[HSE06 hybrid DFT] CaLaPH2 in Cmcm, no. 63: calculated band gap = 1.06 eV
[r2SCAN meta-GGA] Zn3Ga in I4/mmm: mean Bader basin volume (Zn) = 14.6 Å³, mean Bader basin volume (Ga) = 16.6 Å³